Computed values

Compound  Space group  Case  Functional  Remark  Result
lutetium indium aluminum oxide (LuInAl<sub>2</sub>O<sub>6</sub>)  P4/mmm  -  HSE06 hybrid DFT  doubtful: it includes the strain energy of another functional's geometry  formation energy -2.55 eV per atom
Mo<sub>2</sub>Se<sub>2</sub>TaTe<sub>4</sub>  P3m1  using the Mo<sub>2</sub>VSe<sub>2</sub>Te<sub>4</sub> cell parameters  rev-vdW-DF2  -  calculated E<sub>gap</sub> 0.00 eV
Ti-Ni-Cu-Al compound TiNiCu<sub>4</sub>Al<sub>2</sub>  Pmmm  +2% (010) biaxial strain  GGA-PBEsol  -  atomic volume 12.8 Å^3/atom
rubidium vanadium nitride (RbVN<sub>2</sub>)  Fd-3m  -  HSE06 hybrid DFT  -  calculated E<sub>gap</sub> 1.29 eV
lead cadmium tin sulfide (PbCdSnS<sub>3</sub>)  P3m1  -  r2SCAN meta-GGA  -  atomic volume 23.8 Å^3/atom
RbSeO2F  P21/m  -1.6% biaxial strain in the (001) plane  r2SCAN meta-GGA  doubtful  harmonic average of the effective mass of holes over crystal directions 3.758 mₑ
Cu<sub>2</sub>HgSSe<sub>3</sub>Sn  Cm  -  r2SCAN meta-GGA  -  atomic volume 23.8 Å^3/atom
Mn-Pd-Ni compound MnPd<sub>2</sub>Ni<sub>6</sub>  C2/m  -  WC  -  net magnetic moment μ 0.88 Bohr magnetons per atom